Simulation summary

- Bi₁₅O₄₀ScZr₈ (space group P1): r2SCAN, without spin-orbit coupling, averaged at 300 K, over all directions mean hole effective mass mh* 1.41 m_0
- Cr₂O₈Pt (space group C2/m): r2SCAN+D4 magnetization M 0.00 μB/atom